| crystal | symmetry | measured | functional | birefringence Δn calculated with HSE06 | HSE06 refractive index |
|---|---|---|---|---|---|
| orthorhombic KY(SeO3)2 | Pnma, No. 62 | - | HSE06, on the structure from r²SCAN, of the electrons alone, at long wavelengths | 0.099 | 1.683 |
| orthorhombic CsLi2Cl3 | Pbcn, No. 60 | - | HSE06, on the structure from r²SCAN+rVV10, of the electrons alone, at long wavelengths | 0.006 | 1.579 |
| rhombohedral Sr2PI | R-3m, No. 166 | - | HSE06, on the structure from r²SCAN+rVV10, of the electrons alone, at long wavelengths | 0.066 | 2.245 |
| α-Bi2O2(SeO3) | Aem2, No. 39 | - | HSE06, on the structure from r²SCAN, of the electrons alone, at long wavelengths | 0.125 | 2.104 |
| triclinic NaSbBr2F2 | P-1, No. 2 | - | HSE06, on the structure from r²SCAN, of the electrons alone, at long wavelengths | 0.409 | 1.862 |
| InAs | - | refractive index = 3.52 (zincblende, 300 K) | HSE06, on the structure from r²SCAN+rVV10, of the electrons alone, at long wavelengths | 0.000 | 3.456 |